Computed values

## ytterbium diiodide (Pnma, #62)
HSE06 results
calculated VBM–CBM gap: 3.2 eV

## RbFePdF$_6$ (Pnma, #62)
r2SCAN+U results
maximum local magnetic moment: 4.06 μB
magnetization: 0.25 T
ferromagnetic stabilization energy relative to the lowest competing magnetic order: -51 meV per magnetic atom